First-principles data

formula; theory; remark; result
MoSi2(001) deposited on LaTe(100); r2SCAN+rVV10; -; "work per unit area to separate the interface into two free surfaces 2.08 J m-2; shortest nearest-neighbour distance across the interface 3.19 Å; contact potential difference Φ(film) − Φ(substrate) 1.76 eV"
La2SiO5(010) deposited on BaAl2O4(0001); r2SCAN+rVV10; -; "work per unit area to separate the interface into two free surfaces 1.81 J m-2; shortest nearest-neighbour distance across the interface 1.75 Å; interface dipole (ID) -0.43 eV"
tetragonal MoO2(101) deposited on CaAl4O7(110); r2SCAN+rVV10; this method failed a lab check: work of separation; work per unit area to separate the interface into two free surfaces 2.16 J m-2
Cu3Al(100) deposited on SiC(110) [F-43m]; r2SCAN+rVV10; this method failed a lab check: work of separation; work per unit area to separate the interface into two free surfaces 2.79 J m-2
Cmcm HfGe2(010) on F-43m CdS(100); r2SCAN+rVV10; this method failed a lab check: work of separation; work per unit area to separate the interface into two free surfaces 1.89 J m-2
Nb3Sn(100) deposited on CuSe2(010); r2SCAN+rVV10; -; "work per unit area to separate the interface into two free surfaces 3.31 J m-2; shortest nearest-neighbour distance across the interface 2.46 Å; contact potential difference Φ(film) − Φ(substrate) -1.57 eV"
t-HfO2(101) deposited on CdTe(110); r2SCAN+rVV10; -; "work per unit area to separate the interface into two free surfaces 0.46 J m-2; shortest nearest-neighbour distance across the interface 2.32 Å; interface dipole (ID) -0.18 eV"
Co(0001) bonded to Ta3N5(011); r2SCAN+rVV10; this method failed its lab check; "reversible work per unit area to separate the interface into two free surfaces 2.09 J m-2; min(W_sep, 2γ_metal) 2.09 J m-2; wetting angle 100 °"
TaB2(10-11) deposited on Ca2Si(001); r2SCAN+rVV10; this method failed a lab check: work of separation; work per unit area to separate the interface into two free surfaces 1.82 J m-2
Ru(0001) bonded to GaPO4(01−12); r2SCAN+rVV10; this method failed a lab check: a work of adhesion's change between two substrates; "reversible work per unit area to separate the interface into two free surfaces 1.31 J m-2; min(W_sep, 2γ_metal) 1.31 J m-2; wetting angle 127 °"
ScAl3(111) deposited on Pm(0001); r2SCAN+rVV10; -; "work per unit area to separate the interface into two free surfaces 2.42 J m-2; shortest nearest-neighbour distance across the interface 2.98 Å; contact potential difference Φ(film) − Φ(substrate) 1.06 eV"
Pnma TiSi(001) on F-43m GaN(111)A; r2SCAN+rVV10; this method failed a lab check: work of separation; work per unit area to separate the interface into two free surfaces 2.88 J m-2
SrY2O4(100) deposited on Pd3P2S8(0001); r2SCAN+rVV10; -; "work per unit area to separate the interface into two free surfaces 0.20 J m-2; shortest nearest-neighbour distance across the interface 2.55 Å; interface dipole (ID) -0.74 eV"
hexagonal CdSe(11-20) deposited on NbO2(101); r2SCAN+rVV10; -; "work per unit area to separate the interface into two free surfaces 0.63 J m-2; shortest nearest-neighbour distance across the interface 2.26 Å; interface dipole (ID) 0.38 eV"
CsCl(110) deposited on MgTiO3(10-14); r2SCAN+rVV10; -; "work per unit area to separate the interface into two free surfaces 0.49 J m-2; shortest nearest-neighbour distance across the interface 2.53 Å; interface dipole (ID) -1.70 eV"
Mn3Ga(100) deposited on cubic LaAlO3(100); r2SCAN+rVV10; this method failed a lab check: work of separation; work per unit area to separate the interface into two free surfaces 1.96 J m-2